Simulation summary

LuN in Fm-3m, No. 225 / HSE06 / calculated energy gap 0.85 eV; vs measured: band gap = 1.6 eV (rock-salt)
Au4W2Ta3Mg3 in P4mm, No. 99 / r2SCAN / shear modulus 58 GPa / Young modulus 152 GPa
Al2HfGe in I4/mmm, No. 139 / r2SCAN / mean atomic volume 16.9 A^3/atom
RhBiTe in P213, No. 198, temperature: 600, bands: hse06 / Boltzmann transport with scattering in proportion to the density of states (r²SCAN's bands fitted to HSE06's, with spin-orbit coupling) / thermoelectric power of the undoped compound at 600 K, with relaxation time inversely proportional to the density of states 187 μV/K
SnGaLaO5 in Pbam, No. 55 / r2SCAN / magnetic moment per atom 0.00 μB per atom
Al4Ga4Fe17V7 in I4mm, No. 107 / r²SCAN+DMFT at 600 K with a fixed double counting / relative resistivity variation (assumed scattering rate 1/τ → 0.1/τ) 37 % / paramagnetic-state electron thermal conductivity at 600 K from dynamical mean-field theory 2.5 W/(m K)
Cu3GeTaNb2O11 in C2/c, No. 15, temperature: 300 / HSE06 / isotopically pure mean κL at room temperature (HSE06, BTE) 3.81 W/(m K) / four-phonon scattering fraction for heat-carrying phonons at room temperature (BTE, HSE06) 16.8 % / phonon mean-free-path at a normalised accumulated thermal conductivity of 0.5 at room temperature (Peierls–Boltzmann equation, HSE06) 28.4 nm
AgMg2GaSe4 in I-42m / DD-RSH-CAM with spin-orbit coupling / offset of the lowest direct gap above the band gap calculated with DD-RSH-CAM 0.00 eV
Ba3SiO in Pnma, No. 62 / r²SCAN+rVV10 / magnetic moment per atom 0.00 μB per atom
Al2AuPd (331) in Fm-3m, No. 225 / r2SCAN / work function Φ 4.62 eV
InGaTe2 in R3m, temperature: 600, bands: hse06, doping: 19 / Boltzmann transport with scattering in proportion to the density of states (r²SCAN's bands fitted to HSE06's, with spin-orbit coupling) / n-type Seebeck coefficient S (10¹⁹ cm⁻³, 600 K, DOS-proportional scattering) -318 μV/K / Seebeck coefficient α at nh = 10¹⁹ cm⁻³ and T = 600 K with relaxation time τ ∝ 1/DOS 178 μV/K
Ba2InUS6 in P21/c / r²SCANh / mean atomic volume 26.3 A^3/atom
Li2Ca6Sc4O11 in P-3m1 / r2SCAN (remark: the magnetic order is undecided) / magnetic moment per atom 0.04 μB per atom
Bi2Te in P-3m1 / r2SCAN / spectral width of the hyperbolic region 0.00 eV / CIELAB chroma C*ab 5 / L* 85 / CIELAB a* -2 / colour coordinate b* -5 / solar absorptance of a flat surface 39 %
Li2DyRhPt2 in P-3m1 / PBEsol / mean atomic volume 15.1 A^3/atom
Zn2AuAg (111) in Fm-3m, No. 225 / r2SCAN / work function Φ 4.22 eV